Formula  Symmetry  Method  abs(Ev↑ − Ev↓) [eV]
Cu2CdGeTe2S2  C2  a calculation of effective masses (r²SCAN on HSE06's structure, without spin-orbit coupling)  0.00